First-principles data

## Cu3Zn [Fm-3m]
MS-PBEl results
formation energy from the elements: -0.05 eV atom⁻¹
measured: Cu3Zn (phase not stated): formation enthalpy = -30.1 kJ/mol (298 K)

## MoNi3Ru3Ti [P4mm]
revTPSS results
formation energy from the elements: -0.18 eV atom⁻¹